Calculated properties

Formula  Case  Method  S–C separation averaged over 2 neighbours of the defect's sulfur atom (96-site supercell, single-k-point sampling) [Å]
cubic diamond (carbon)  S_C–S_C, charge -2, Cs symmetry  RPBE at r2SCAN's lattice  1.671